First-principles data

CuSe (F-43m) by rev-vdW-DF2 => N(E) within ~0.2 eV of E_F 0.822 states/eV per atom, mean magnitude of the group velocity on the Fermi surface 5.222 10⁵ m/s, E − E(P63/mmc) -0.29 meV per atom